Calculated properties

Crystal, Symmetry, Method, Heat of formation [eV atom⁻¹]
Tl2HfBr5I, I4mm, rev-vdW-DF2, -1.37